Calculated properties

Crystal	Space group	Case	Theory	Remark	Atomic volume [A^3/atom]
SiGe3O8	P-4	(001) biaxial strain, ε = -1.2%	r²SCAN50	-	16
HfCu3S4 (hafnium copper sulfide)	P-43m	-	mBEEF	-	22
KRb3Sr4Bi4	I4mm	+1.2% biaxial strain in the (001) plane	SevenNet-0+D3(BJ) (machine-learned potential)	doubtful: it relaxed to a cell whose proportions differ from the given one's by over 8%	46
In2Ga2S3Te	P3m1	-	HSE06+D3(BJ)	-	25
Sr2Cu2CdO2Se2	I4/mmm	-	DFT (r2SCAN)	-	18
Sc2GaP (scandium gallium phosphide)	R-3m	-	DFT (PBEsol)	-	19
Cs2Na2Mg4As3P	I4mm	-	PET-MAD-S 1.6+D3(BJ) (machine-learned potential)	-	27
Sc7In	Fm-3m	-	SOGGA	-	23